According to r2SCAN, OsKCsO4 [#82] has a cell volume per atom of 25.7 Å3/atom. At the HSE12 level, SnGe3 [R-3m] (+2% uniaxial strain along [11-20]) shows a near-Fermi-level density of states (DOS, window half-width ≈ 0.2 eV) of 0.020 states/eV per atom, a strain energy of 3.439 meV atom⁻¹ and a uniaxial tensile stress (negative in compression) of 2.119 GPa. At the PBEsol level, InMoCa2N [#123] shows a net magnetic moment μ of 0.22 Bohr magnetons per atom. According to SevenNet-l3i5 (machine-learned potential), Au3Zr2Mg [#123] (with the lattice vectors of MgTi2Au3) (remark: doubtful: it relaxed to a cell whose proportions differ from the given one's by over 8%; without LO-TO splitting) has a highest-frequency Γ mode without LO–TO splitting of 271 cm-1. At the HSE06+BSE level, CaSr3S4 [#65] shows a refractive index at λ = 589 nm from the Bethe–Salpeter equation of 2.358. At the SevenNet-0 (machine-learned potential) level, MnFe7 [#229] shows a softest optical mode frequency at q = 0 (negative if unstable) of 45.95 cm-1. According to HSE06, Al2MoNi [Cmmm] has a computed E_gap of 0.00 eV. At the PBEsol level, PbNiRhCd [#216] shows a softest optical mode frequency at q = 0 (negative if unstable) of 94.95 cm-1. At the r2SCAN+SOC level, GaAgZr4 [#97] shows a near-Fermi-level density of states (DOS, window half-width ≈ 0.4 eV) of 1.081 states/eV per atom. According to MACE-MPA-0+D3(BJ) (machine-learned potential), Mo2TeSe3 [#12] has a formation enthalpy of -0.58 eV atom⁻¹. According to PBEsol, SnIn2Rh2 [#164] ((0001) biaxial strain, ε = -1.5%) has a near-Fermi-level density of states (DOS, window half-width ≈ 0.2 eV) of 0.414 states/eV per atom, a strain energy of 6.484 meV atom⁻¹ and a mean in-plane stress (negative in compression) of -3.686 GPa. At the PBEsol level, CaBaAsF [#129] shows a formation enthalpy of -2.13 eV atom⁻¹.